{"formula": "substrate-free GeO2 film (tetragonal rutile, P42/mnm) with (110) orientation and 4 layers of cations", "case": "(2×1) surface cell of 36 Å², 2 NH3 adsorbed per side", "xc": "r2SCAN+rVV10", "remark": "not checked against measurements", "effective coordination number in cation layer 1 from the surface, averaged over both faces": 6.0, "effective coordination number in cation layer 2 from the surface, averaged over both faces": 6.0}
{"formula": "vacuum-separated HfO2 (100) slab containing 7 cation planes and constructed from the antipolar orthorhombic structure (space group Pbca)", "case": "10.0 x 5.2 x 5.0 Å reference cell for hkl, uncovered surfaces", "xc": "r2SCAN+rVV10", "remark": "not checked against measurements", "effective CN in cation plane 1, counted from the surface of higher vacuum energy": 4.9, "effective CN in cation plane 3, counted from the surface of higher vacuum energy": 6.2}
{"formula": "a free-standing (211) film of 5 cation layers cut from antipolar orthorhombic (Pbca) Hf0.5Zr0.5O2", "case": "indexed on a 10.0 × 5.2 × 5.1 Å cell, Hf and Zr in alternate planes, at -1.5% biaxial strain, bare", "xc": "r2SCAN+rVV10", "remark": "not checked against measurements", "effective CN in cation plane 1, counted from the surface of higher vacuum energy": 5.8, "effective CN in cation plane 2, counted from the surface of higher vacuum energy": 6.8, "effective CN in cation plane 3, counted from the surface of higher vacuum energy": 6.8, "effective CN in cation plane 4, counted from the surface of higher vacuum energy": 6.8, "effective CN in cation plane 5, counted from the surface of higher vacuum energy": 5.8}